Calculated properties

Crystal	Symmetry	System	Functional	Volume change [%]
Fe$_6$GaSn	P$\bar{6}$m2, No. 187	at 5 GPa	PBE	-2.989
In3Te2S	I4/mmm	at 1.5 GPa	r²SCAN	-2.856
Pb$_2$HgSn$_2$Te$_5$	P4mm, No. 99	at 4 GPa	r²SCAN	-7.432
Ba$_2$SrSi$_6$N$_2$O$_{12}$	P3, No. 143	at 6 GPa	r²SCAN	-6.621